HSE06 run on Mg₂ZrTa₂O₉ in R3̄c finished: computed bandgap energy = 5.6 eV
HSE06 run on Cu₃NiPd₂O₆ in Pmna finished: computed bandgap energy = 3.0 eV
HSE06 run on BaAgCrTeO₆ in F4̄3m finished: computed bandgap energy = 2.1 eV
DD-RSH-CAM with spin-orbit coupling run on Ca5Ga6O14 in Cmc21 finished: computed bandgap energy = 6.8 eV